Simulation summary

[PBEsol] BaCaPd2Al4 (Amm2) (remark: without LO-TO splitting): highest optical phonon frequency at Γ = 320 cm^-1
[HISS] RuTa3 (Immm) (remark: doubtful: it includes the strain energy of another functional's geometry): relative energy vs. the P4/mmm polymorph = 39.03 meV atom⁻¹